Within r2SCAN, Ti2BiN (P6_3/mmc) is found to have a unscreened plasma energy of free electrons of 5.06 eV, a least unscreened plasma energy over polarisations of 4.30 eV, a lowest plasmon of 15.88 eV, a plasmonic quality −ε1/ε2 at 633 nm of 0.25, a sunlight absorbed by an opaque piece of 39 % and a daylight through a 10 nm film of 27 %. Within r2SCAN, Ba2Pt2In3 (C2/m) is found to have a unscreened plasma energy of free electrons of 3.60 eV, a least unscreened plasma energy over polarisations of 2.68 eV, a lowest plasmon of 10.32 eV, a plasmonic quality −ε1/ε2 at 633 nm of 0.21, a sunlight absorbed by an opaque piece of 44 % and a daylight through a 10 nm film of 30 %.